Computed values

Formula & Case & Method & Mo-Cl bond length (bond that breaks during the reaction) [Å] & MBO(Mo–Cl) for the bond broken during the reaction & Scissile H–H bond distance [Å] & Mayer bond order of the H-H bond cleaved in the reaction & Distance between the Mo and H atoms that become bonded in the reaction [Å] & Bond order (Mayer) of the Mo–H bond formed on going from reactants to products \\
\hline
the reactant complex of the gas-phase protolysis MoH3Cl + H2 → MoH4 + HCl & triplet & ωB97X-D3(BJ) & 2.25 & 1.02 & 0.81 & 0.67 & 1.93 & 0.28 \\